First-principles data

Within HSE06 hybrid DFT, a film, in (001) orientation, of PtCu4 (about 7 Å thick) is found to have an electronic density of states near the Fermi level (within about 0.2 eV) of 0.224 states/eV per atom.
In experiments on undoped SiSe2 (phase not stated), the band gap is 2.4 eV. Rhenium at the silicon position (ReSi) in orthorhombic SiSe2 (1 in 16) was studied in HISS, where its calculated max. energy gap near EF equals 1.729 eV, its calculated HOMO-LUMO energy gap ΔEHL equals 1.729 eV, its M_tot per cell equals 1 μB and its max. atomic spin moment ms equals 0.649 μB.
Cd3Hg5O8 in P1 was studied in SevenNet-l3i5+D3(BJ) (machine-learned potential), where its mixing energy relative to HgO and CdO in the Pnma structure equals -3.724 meV/atom.
Au4Cu in I4/mmm was studied in r2SCAN meta-GGA, where its volume equals 16.3 Å3/atom.